Formula; Case; Functional; Remark; Result
a-In-Ga-O (cation ratio In:Ga = 3:1); O atom (bonded to 1 In and 2 Ga at 1.81 to 2.20 Å), pristine, quenched model 5; LAK on r2SCAN geometries; "such values missed their lab check; a learned potential made the glass"; quadrupole coupling C_Q of ¹⁷O 5.20 MHz
hydroxylated (001) face of monoclinic-phase HfO2 bearing 7.6 bridging OH groups per square nanometer; "N atom (in C4H12HfN2; bonded to 2 C and Hf, and to Hf of the surface) of the adsorbed product of the step O-H* + O-Hf(NMe2)3* → (O)2Hf(NMe2)2* + HNMe2 (earlier: Hf(NMe2)4 binds at O-H and loses NMe2 as HNMe2), coverage 0.95 × 10¹⁴ cm⁻²"; HSE06 ΔSCF on r2SCAN+rVV10 geometries; "its lab check passed, but had no case like this; the product may have lower forms"; core-level N 1s binding energy (from the vacuum level of the adsorbate-free surface, calibrated to one measured line) 403.14 eV
clean GaN(10-10); "surface N atom (bonded to 3 Ga, and to W of the adsorbate; 0.2 Å above the adsorbate-free surface's top heavy atom) beside the adsorbed product of the step WF6 → WF5* + F*, coverage 1.01 × 10¹⁴ cm⁻²"; PBEsol ΔSCF on r2SCAN+rVV10 geometries; "its lab check passed, but had no case like this; the product may have lower forms"; "core-level N 1s binding energy (from the vacuum level of the adsorbate-free surface, calibrated to one measured line) 402.96 eV; core-level N 1s binding-energy shift (relative to the substrate's own line) 0.88 eV"
sapphire (alumina); magnesium substituting for aluminum adjacent to carbon substituting for aluminum, charge +3, spin 3/2, about C1 symmetry, nucleus: C with 3 O at 1.28 to 1.31 Å, part of the defect, 2.8 Å from the atom with the most spin; DD-PBE0 on HSE06 geometries; the ground state is unsure; "isotropic ¹³C hyperfine coupling a -0.13 MHz; axial ¹³C hyperfine coupling b (A∥ = a + 2b) 0.53 MHz; net spin on the atom (in its Voronoi cell) 0.004 electrons"